{"compound": "InGaZnO4 with an amorphous structure", "system": "O atom (bonded to 1 Ga and 2 Zn; 2.69 Å from the defect) at an O vacancy holding one H (charge +1; as H on metal; the missing O was bonded to 1 In, 1 Ga and 1 Zn; nearest metals Ga at 1.7 Å, Zn at 2.1 Å, In at 2.3 Å, Zn at 2.8 Å and Zn at 3.0 Å)", "method": "LAK on r2SCAN geometries", "remark": "such values missed their lab check; a learned potential made the glass", "C_Q(¹⁷O) [MHz]": 2.34}